crystal & space group & functional & remark & result \\
\hline
Sc$_{0.8}$Al$_{0.2}$O$_{1.5}$ on a gallium nitride substrate & - & r2SCAN with hybrid band edges & a learned potential made the glass & valence-edge offset (hole barrier) 0.940 eV \\
P-3m1 BaMg2As2(0001) on Immm RbO(011) & - & r2SCAN+rVV10 & - & ideal work of separation 0.512 J/m^2; shortest film–substrate distance 2.13 Å; dipole-induced potential shift at the interface 2.56 eV \\
film of Ir$_{3}$Ga on hafnium oxide & - & r²SCAN & a learned potential made the glass & work function of the separated electrode 4.64 eV; rigid work of separation 1.68 J/m^2 \\
Fe4 Si2 Zr1(211) slab & #58 & r²SCAN & - & work function Φ 4.30 eV \\
hexagonal carbon(0001) on top of monoclinic yttrium orthosilicate (20-1) & - & r2SCAN+rVV10 & - & shortest film–substrate distance 2.68 Å; dipole-induced potential shift at the interface -0.499 eV \\
Fm-3m Ir(110) on Fm-3m Na2S(110), fit 2 & - & r2SCAN+rVV10 & - & shortest film–substrate distance 2.42 Å; dipole-induced potential shift at the interface 2.88 eV \\
Rh(111) on CaMoO4(001) (scheelite structure) & - & r2SCAN+rVV10 & this method failed a lab check: a work of adhesion's change between two substrates & ideal work of separation 1.00 J/m^2; interfacial work of adhesion (bounded above by 2γ of the metal) 0.997 J/m^2; Young's contact angle 129 deg \\
tetragonal diplatinum silicide (101) on top of trigonal silica(10-10) & - & r2SCAN+rVV10 & - & shortest film–substrate distance 1.65 Å \\
cubic cesium fluoride (110) on top of trigonal zirconium diselenide (0001) & - & r2SCAN+rVV10 & - & ideal work of separation 0.200 J/m^2; shortest film–substrate distance 3.40 Å; dipole-induced potential shift at the interface -0.425 eV \\
hexagonal boron nitride (0001) grown on hexagonal tungsten diselenide (0001), fit 2 & - & r2SCAN+rVV10 with HSE06 band edges & - & VBO (BN − WSe$_{2}$) -1.78 eV; CBO (BN − WSe$_{2}$) 2.33 eV \\
Mo0.25W0.75Se2 on SnSe & - & r2SCAN+rVV10 with HSE06 band edges & - & CBO (Mo$_{0.25}$W$_{0.75}$Se$_{2}$ − SnSe) -0.415 eV \\
Fd-3m CoCr2O4(100) on P4/nmm BiOI(001) & - & r2SCAN+rVV10 & - & shortest film–substrate distance 2.82 Å \\